Simulation summary

Calculations on a (1 0 0) slab of Cl₄CrRb₂ (space group I4/mmm) (thickness t = 12.4 Å) with PBEsol yield a surface energy of 0.20 J/m2.

Calculations on a (1 0 0) slab of Au₃Ge₂ (space group P-1) (thickness t = 14.7 Å) with HSE06 (remark: doubtful: it includes the strain energy of another functional's geometry) yield a surface energy of 0.54 J/m2.

Calculations on a (1 1 0) slab of In₄LaPd (space group Cmcm) (thickness t = 4.4 Å) with PBEsol yield a surface energy of 0.96 J/m2.

Calculations on the (110) surface of CaY2Cu (space group P4/mmm) (12.4 Å film) with PET-OMAD-S (machine-learned potential) yield a surface energy of 0.75 J/m2.

Calculations on a (10-10) slab of NiPd₂Sb₆ (space group P-31m) (thickness t = 5.7 Å) with HSE06 (remark: doubtful: it includes the strain energy of another functional's geometry) yield a surface energy of 0.64 J/m2.

Calculations on the (010) surface of Ba4SrAu (space group P21/m) (8.4 Å film) with r²SCAN+D3(BJ)-ATM yield a surface energy of 0.38 J/m2.

Calculations on the (110) surface of Sc8C2O (space group C2/m) (5.6 Å film) with HSE06 (remark: doubtful: it includes the strain energy of another functional's geometry) yield a surface energy of 1.41 J/m2.

With optB88-vdW, we obtain for a (11-20) slab of CoCuIrRh (space group P3m1) (thickness t = 6.6 Å) (remark: doubtful: it includes the strain energy of another functional's geometry) a surface energy of 2.79 J/m2.

Calculations on a (1 0 0) slab of Al₂As₃Ga (space group Pmn2₁) (thickness t = 12.1 Å) with HISS (remark: doubtful: it includes the strain energy of another functional's geometry) yield a surface energy of 0.86 J/m2.

Calculations on a (1 0 0) slab of Bi₂U (space group P4/nmm) (thickness t = 8.8 Å) with PET-OMat-S (machine-learned potential) (remark: not the ground state) yield a surface energy of 0.67 J/m2.

With vdW-DF-cx, we obtain for a (1 0 0) slab of Al₂As₂GaP (space group Immm) (thickness t = 5.4 Å) (remark: doubtful: it includes the strain energy of another functional's geometry) a surface energy of 1.09 J/m2.

Calculations on a (0 0 1) slab of Mg₂O₄Si (space group Fddd) (thickness t = 8.1 Å) with HISS (remark: doubtful: it includes the strain energy of another functional's geometry) yield a surface energy of 1.26 J/m2.

With PBEsol, we obtain for a (0 0 1) slab of Pb₅Se₇Sn₂ (space group C2/m) (thickness t = 9.5 Å) a surface energy of 0.32 J/m2.

Calculations on the (110) surface of Ti4Mo3 (space group C2/m) (8.0 Å film) with HSE06 (remark: doubtful: it includes the strain energy of another functional's geometry) yield a surface energy of 2.38 J/m2.

With vdW-DF2, we obtain for a (0 1 0) slab of Ge₃Se₂Te (space group P2₁/m) (thickness t = 10.1 Å) (remark: doubtful: it includes the strain energy of another functional's geometry) a surface energy of 0.21 J/m2.

With r²SCAN+SOC, we obtain for the (0001) surface of Ba3MnN3 (space group P63/m) (5.4 Å film) a surface energy of 0.49 J/m2.

With PBEsol, we obtain for a (1 0 1) slab of Ni₄Rh₅ (space group I4/mmm) (thickness t = 9.9 Å) a surface energy of 2.57 J/m2.

With rev-vdW-DF2, we obtain for the (100) surface of Au3InSbBi (space group P21/m) (14.8 Å film) (remark: doubtful: it includes the strain energy of another functional's geometry) a surface energy of 0.58 J/m2.

With r2SCAN, we obtain for the (101) surface of Tl2WBr6 (space group I4/m) (5.9 Å film) a surface energy of 0.07 J/m2.

Calculations on a (11-20) slab of NiRuSi₃W (space group R3m) (thickness t = 3.9 Å) with PBEsol yield a surface energy of 2.01 J/m2.

With r2SCAN, we obtain for a (10-10) slab of Mo₃Sb₂V₃ (space group R32) (thickness t = 4.1 Å) a surface energy of 1.81 J/m2.

Calculations on a (1 0 0) slab of Pb₃S₂Se (space group Immm) (thickness t = 8.4 Å) with r2SCAN yield a surface energy of 0.29 J/m2.

Calculations on a (11-20) slab of CoNi₂Si₃V₃ (space group P3m1) (thickness t = 5.6 Å) with HSE06 (remark: doubtful: it includes the strain energy of another functional's geometry) yield a surface energy of 1.52 J/m2.

With SOGGA, we obtain for a (0 0 1) slab of Al₈Ir₂Rh (space group Immm) (thickness t = 5.7 Å) (remark: doubtful: it includes the strain energy of another functional's geometry) a surface energy of 2.01 J/m2.

Calculations on a (11-20) slab of CoCu₂Ni (space group R-3m) (thickness t = 3.7 Å) with r2SCAN (remark: doubtful: it includes the strain energy of another functional's geometry) yield a surface energy of 2.16 J/m2.

Calculations on the (100) surface of MgGa2Al2 (space group I4/mmm) (6.2 Å film) with PBEsol yield a surface energy of 0.89 J/m2.

Calculations on a (0 1 0) slab of In₃Ir (space group Cmcm) (thickness t = 9.6 Å) with r²SCAN+D3(BJ)-ATM yield a surface energy of 1.03 J/m2.

Calculations on the (001) surface of SrLaCo (space group Cmcm) (3.9 Å film) with PBEsol yield a surface energy of 0.64 J/m2.

Calculations on the (101) surface of VWSn (space group I4/mmm) (9.4 Å film) with AM05 (remark: doubtful: it includes the strain energy of another functional's geometry) yield a surface energy of 2.35 J/m2.

Calculations on a (11-20) slab of CoNiRu₂ (space group P-6m2) (thickness t = 7.8 Å) with OFR2 (remark: doubtful: it includes the strain energy of another functional's geometry) yield a surface energy of 2.97 J/m2.

Calculations on a (1 0 0) slab of Br₅CsRb₄ (space group I4/mmm) (thickness t = 9.8 Å) with r²SCAN+D3(BJ) yield a surface energy of 0.26 J/m2.

Calculations on the (10-10) surface of LiRhSe2 (space group P-3m1) (6.5 Å film) with PBEsol yield a surface energy of 0.82 J/m2.